Calculated properties

HSE06 on r2SCAN geometries gives a Zn atom (bonded to 5 O; 2.73 Å from the defect) at interstitial H (charge -1; as H on metal; nearest metals Ga at 1.5 Å, Zn at 2.7 Å, Ga at 2.8 Å, Ga at 3.0 Å and In at 3.0 Å) in amorphous InGaZnO<sub>4</sub> with a low mass density of 5.24 g cm⁻³ (remark: such values missed their lab check; a learned potential made the glass; usually not the lowest form at this charge) a quadrupole coupling C_Q of ⁶⁷Zn of -21.5 MHz.

LAK on r2SCAN geometries gives a Zn atom (bonded to 4 O; 2.59 Å from the defect) at interstitial H (charge -1; as H on metal; nearest metals In at 1.9 Å, In at 2.3 Å, Zn at 2.6 Å, Zn at 2.9 Å and In at 3.2 Å) in amorphous In-Zn-O with In:Zn = 5:1 (remark: such values missed their lab check; a learned potential made the glass; usually not the lowest form at this charge) a quadrupole coupling C_Q of ⁶⁷Zn of 27.9 MHz.

HSE06 on r2SCAN geometries gives a Zn atom (bonded to 5 O; to 4 O without the defect; 2.72 Å from the defect) at interstitial H (charge -1; as a hydroxyl; nearest metals Zn at 2.3 Å, Zn at 2.4 Å, Zn at 2.5 Å, Zn at 2.7 Å and Zn at 2.9 Å) in amorphous In-Zn oxide (In:Zn = 1:3) (remark: such values missed their lab check; a learned potential made the glass; it may ionize in a larger cell; metals trap two of the electrons, and in HSE06 such forms are almost never as stable as charge +1; includes a lasting rearrangement of the glass; the sign means little, as η is near 1) a quadrupole coupling C_Q of ⁶⁷Zn of 14.3 MHz.

r²SCAN gives a Zn atom (bonded to 4 O; 3.87 Å from the defect) at an O vacancy (charge +2; the missing O was bonded to 3 In and 2 Zn; nearest metals Zn at 2.2 Å, In at 2.4 Å, In at 2.4 Å, Zn at 2.4 Å and In at 2.6 Å) in amorphous In-Zn-O with In:Zn = 1:2 (remark: such values missed their lab check; a learned potential made the glass) a quadrupole coupling C_Q of ⁶⁷Zn of 31.3 MHz and a field-gradient asymmetry η of 0.09.

LAK on r2SCAN geometries predicts that a Zn atom (bonded to 5 O at 1.89 to 2.37 Å) in amorphous multicomponent oxide with In, Ga and Zn cations in a mole ratio of 2:2:1 (defect-free, quenched sample 7) (remark: such values missed their lab check; a learned potential made the glass; the sign means little, as η is near 1) has a quadrupole coupling C_Q of ⁶⁷Zn of -26.1 MHz.

r²SCAN gives a Zn atom (bonded to 4 O; 3.12 Å from the defect) at interstitial H (charge -1; as H on metal; nearest metals In at 1.8 Å, Zn at 1.8 Å, In at 3.0 Å, Zn at 3.1 Å and Zn at 3.2 Å) in amorphous multicomponent oxide with In, Ga and Zn cations in a mole ratio of 2:1:2 (remark: such values missed their lab check; a learned potential made the glass; usually not the lowest form at this charge) a quadrupole coupling C_Q of ⁶⁷Zn of 25.2 MHz and a field-gradient asymmetry η of 0.81.

LAK on r2SCAN geometries gives a Zn atom (bonded to 4 O and 1 H; to 5 O without the defect; 1.99 Å from the defect) at an O vacancy holding two H (charge 0; as two H on metals; the missing O was bonded to 3 In and 1 Zn; nearest metals Zn at 2.1 Å, In at 2.2 Å, In at 2.3 Å, In at 2.5 Å and Zn at 3.1 Å) in amorphous multicomponent oxide with In, Ga and Zn cations in a mole ratio of 4:2:3 (remark: such values missed their lab check; a learned potential made the glass) a quadrupole coupling C_Q of ⁶⁷Zn of -21.8 MHz.

LAK on r2SCAN geometries predicts that a Zn atom (bonded to 4 O; 3.38 Å from the defect) at an O vacancy (charge +2; the missing O was bonded to 1 In, 1 Ga and 1 Zn; nearest metals In at 2.2 Å, Zn at 2.3 Å, Ga at 2.8 Å, Zn at 3.1 Å and Zn at 3.4 Å) in amorphous In-Ga-Zn oxide (In:Ga:Zn = 1:1:4) (remark: such values missed their lab check; a learned potential made the glass) has a quadrupole coupling C_Q of ⁶⁷Zn of -11.9 MHz.

r²SCAN gives a Zn atom (bonded to 4 O; 2.59 Å from the defect) at interstitial H (charge -1; as a hydroxyl; nearest metals Zn at 2.4 Å, Zn at 2.6 Å, Zn at 2.7 Å, Zn at 2.7 Å and Zn at 2.9 Å) in amorphous In-Zn-O with In:Zn = 1:1 (remark: such values missed their lab check; a learned potential made the glass; it may ionize in a larger cell; metals trap two of the electrons, and in HSE06 such forms are almost never as stable as charge +1; includes a lasting rearrangement of the glass) a quadrupole coupling C_Q of ⁶⁷Zn of 27.5 MHz and a field-gradient asymmetry η of 0.32.

LAK on r2SCAN geometries predicts that a Zn atom (bonded to 4 O; 3.19 Å from the defect) at an O vacancy holding one H (charge +1; as H on metal; the missing O was bonded to 1 In and 2 Zn; nearest metals Zn at 1.9 Å, In at 2.1 Å, Zn at 2.4 Å, Zn at 3.0 Å and Zn at 3.0 Å) in amorphous In-Ga-Zn oxide (In:Ga:Zn = 1:3:6) (remark: such values missed their lab check; a learned potential made the glass) has a quadrupole coupling C_Q of ⁶⁷Zn of -20.9 MHz.

r²SCAN gives a Zn atom (bonded to 4 O; to 5 O without the defect; 2.32 Å from the defect) at an O vacancy holding one H (charge -1; as H on metal; the missing O was bonded to 1 In, 1 Ga and 2 Zn; nearest metals Zn at 1.4 Å, Ga at 1.6 Å, Zn at 2.3 Å, In at 2.4 Å and Ga at 3.4 Å) in amorphous In-Ga-Zn oxide (In:Ga:Zn = 1:3:2) (remark: such values missed their lab check; a learned potential made the glass; it may ionize in a larger cell; metals trap two of the electrons, and in HSE06 such forms are almost never as stable as charge +1) a quadrupole coupling C_Q of ⁶⁷Zn of 27.8 MHz and a field-gradient asymmetry η of 0.78.

r²SCAN gives a Zn atom (bonded to 4 O at 1.99 to 2.07 Å) in amorphous multicomponent oxide with In, Ga and Zn cations in a mole ratio of 1:4:1 (defect-free, quenched sample 1) (remark: such values missed their lab check; a learned potential made the glass) a quadrupole coupling C_Q of ⁶⁷Zn of -19.7 MHz and a field-gradient asymmetry η of 0.79.

LAK on r2SCAN geometries predicts that a Zn atom (bonded to 4 O; 3.50 Å from the defect) at an O vacancy (charge 0; the missing O was bonded to 4 Zn; nearest metals Zn at 1.7 Å, Zn at 1.9 Å, Zn at 2.1 Å, Zn at 2.8 Å and Zn at 2.9 Å) in amorphous In-Zn-O with In:Zn = 1:5 (remark: such values missed their lab check; a learned potential made the glass; it may ionize in a larger cell) has a quadrupole coupling C_Q of ⁶⁷Zn of -20.7 MHz.

LAK on r2SCAN geometries gives a Zn atom (bonded to 5 O; 3.35 Å from the defect) at interstitial H (charge -1; as H on metal; nearest metals In at 1.9 Å, Zn at 1.9 Å, Zn at 3.0 Å, In at 3.1 Å and In at 3.3 Å) in amorphous multicomponent oxide with In, Ga and Zn cations in a mole ratio of 5:1:6 (remark: such values missed their lab check; a learned potential made the glass; usually not the lowest form at this charge; the sign means little, as η is near 1) a quadrupole coupling C_Q of ⁶⁷Zn of -16.6 MHz.

LAK on r2SCAN geometries gives a Zn atom (bonded to 4 O; 2.39 Å from the defect) at interstitial H (charge -1; as a hydroxyl; nearest metals Zn at 2.4 Å, Zn at 2.4 Å, Zn at 2.6 Å, Zn at 2.6 Å and Zn at 2.7 Å) in amorphous Ga-Zn-O with Ga:Zn = 1:5 (remark: such values missed their lab check; a learned potential made the glass; metals trap two of the electrons, and in HSE06 such forms are almost never as stable as charge +1; includes a lasting rearrangement of the glass) a quadrupole coupling C_Q of ⁶⁷Zn of -14.6 MHz.

LAK on r2SCAN geometries predicts that a Zn atom (bonded to 4 O; 2.83 Å from the defect) at an O vacancy holding one H (charge -1; as H on metal; the missing O was bonded to 3 In; nearest metals Ga at 1.6 Å, In at 2.1 Å, In at 2.1 Å, In at 2.2 Å and In at 3.9 Å) in amorphous multicomponent oxide with In, Ga and Zn cations in a mole ratio of 10:1:1 (remark: such values missed their lab check; a learned potential made the glass; it may ionize in a larger cell; metals trap two of the electrons, and in HSE06 such forms are almost never as stable as charge +1) has a quadrupole coupling C_Q of ⁶⁷Zn of 23.1 MHz.

LAK on r2SCAN geometries gives a Zn atom (bonded to 4 O at 1.98 to 2.06 Å) in amorphous In-Ga-Zn oxide (In:Ga:Zn = 2:1:3) (defect-free, quenched sample 1) (remark: such values missed their lab check; a learned potential made the glass) a quadrupole coupling C_Q of ⁶⁷Zn of 13.7 MHz.

LAK on r2SCAN geometries predicts that a Zn atom (bonded to 4 O at 1.92 to 2.09 Å) in amorphous Ga-Zn-O with Ga:Zn = 1:2 (defect-free, quenched sample 2) (remark: such values missed their lab check; a learned potential made the glass) has a quadrupole coupling C_Q of ⁶⁷Zn of 22.6 MHz.

r²SCAN predicts that a Zn atom (bonded to 5 O at 2.00 to 2.27 Å) in amorphous multicomponent oxide with In, Ga and Zn cations in a mole ratio of 2:1:1 (defect-free, quenched sample 2) (remark: such values missed their lab check; a learned potential made the glass) has a quadrupole coupling C_Q of ⁶⁷Zn of -20.2 MHz and a field-gradient asymmetry η of 0.41.

HSE06 on r2SCAN geometries predicts that a Zn atom (with a share of the trapped electrons; neighbours O at 1.91, 1.95 and 2.02 Å; nearest metal In at 2.60 Å; 2.06 Å from the defect) at an O vacancy holding one H (charge -1; as H on metal; the missing O was bonded to 2 Ga and 1 Zn; nearest metals In at 1.8 Å, Zn at 2.1 Å, Ga at 2.7 Å, In at 3.0 Å and Ga at 3.1 Å) in amorphous In-Ga-Zn oxide (In:Ga:Zn = 1:1:2) (remark: such values missed their lab check; a learned potential made the glass; it may ionize in a larger cell; metals trap two of the electrons, and in HSE06 such forms are almost never as stable as charge +1) has a quadrupole coupling C_Q of ⁶⁷Zn of 23.6 MHz and a field-gradient asymmetry η of 0.38.

r²SCAN predicts that a Zn atom (bonded to 4 O; to 5 O without the defect; 2.53 Å from the defect) at an O vacancy (charge 0; the missing O was bonded to 2 Ga and 2 Zn; nearest metals Ga at 1.5 Å, Ga at 1.7 Å, Zn at 2.5 Å, Zn at 2.6 Å and Ga at 3.3 Å) in amorphous Ga-Zn-O with Ga:Zn = 5:1 (remark: such values missed their lab check; a learned potential made the glass) has a quadrupole coupling C_Q of ⁶⁷Zn of 35.2 MHz and a field-gradient asymmetry η of 0.50.

HSE06 on r2SCAN geometries gives a Zn atom (bonded to 4 O at 1.88 to 2.17 Å) in amorphous multicomponent oxide with In, Ga and Zn cations in a mole ratio of 3:1:2 (defect-free, quenched sample 5) (remark: such values missed their lab check; a learned potential made the glass) a quadrupole coupling C_Q of ⁶⁷Zn of 39.3 MHz.

LAK on r2SCAN geometries gives a Zn atom (bonded to 4 O; 3.52 Å from the defect) at an O vacancy holding one H (charge -1; as H on metal; the missing O was bonded to 3 In and 1 Ga; nearest metals Ga at 2.0 Å, In at 2.3 Å, In at 2.3 Å, In at 2.8 Å and Zn at 3.5 Å) in amorphous In-Ga-Zn oxide (In:Ga:Zn = 3:2:1) (remark: such values missed their lab check; a learned potential made the glass; it may ionize in a larger cell; metals trap two of the electrons, and in HSE06 such forms are almost never as stable as charge +1; includes a lasting rearrangement of the glass; the sign means little, as η is near 1) a quadrupole coupling C_Q of ⁶⁷Zn of 20.3 MHz.

r²SCAN gives a Zn atom (neighbours O at 1.95, 2.00 and 2.21 Å; H at 1.58 Å; nearest metal Ga at 3.11 Å; 1.58 Å from the defect) at interstitial H (charge -1; as H on metal; nearest metals Zn at 1.6 Å, Ga at 2.2 Å, Ga at 2.4 Å, Ga at 2.9 Å and Ga at 3.0 Å) in amorphous Ga-Zn-O with Ga:Zn = 1:1 (remark: such values missed their lab check; a learned potential made the glass; usually not the lowest form at this charge) a quadrupole coupling C_Q of ⁶⁷Zn of 29.2 MHz and a field-gradient asymmetry η of 0.84.